First-principles data

r2SCAN+rVV10 predicts that HNEtMe adsorbed on bare α-Al2O3(0001) (undissociated, 0.73 molecules/nm²) has a shortest interfacial N-Al bond, adsorbate N to substrate Al of 1.97 angstrom, a largest adsorption-induced change in C-N bond length of 0.038 angstrom and a largest adsorption-induced change in C-H bond length of -0.014 angstrom.
rev-vdW-DF2 predicts that N(CH<sub>3</sub>)<sub>2</sub> adsorbed on θ-CuAl<sub>2</sub>(001) with Al termination has a nearest-neighbour N_ads–Al_surf distance of 2.03 angstrom, a C–H bond length in the adsorbate of 1.10 angstrom and a C–N bond length in the adsorbate of 1.49 angstrom.
rev-vdW-DF2 predicts that (CH<sub>3</sub>)<sub>3</sub>CNH<sub>2</sub> on Al-terminated Al<sub>3</sub>Ta(110) has a nearest-neighbour N_ads–Al_surf distance of 2.10 angstrom, an intra-adsorbate C–C bond length of 1.53 angstrom and a C–N bond length in the adsorbate of 1.51 angstrom.
rev-vdW-DF2 predicts that N<sub>2</sub>H<sub>4</sub> on unpassivated NiAl(110) (undissociated, 1.08 molecules/nm²) has a shortest interfacial N-Al bond, adsorbate N to substrate Al of 2.08 angstrom.
rev-vdW-DF2 predicts that NH<sub>3</sub> on Al-terminated Al<sub>3</sub>Ti(110) has a nearest-neighbour N_ads–Al_surf distance of 2.10 angstrom and a N–H bond length in the adsorbate of 1.03 angstrom.
rev-vdW-DF2 gives N(CH<sub>3</sub>)<sub>2</sub>(ads) on CoAl(110) with Al/Co termination a nearest-neighbour N_ads–Al_surf distance of 1.97 angstrom, a nearest-neighbour N_ads–Co_surf distance of 2.05 angstrom, a nearest-neighbour H_ads–Co_surf distance of 1.80 angstrom, a maximum C-H bond length within the adsorbate of 1.14 angstrom and a C–N bond length in the adsorbate of 1.47 angstrom.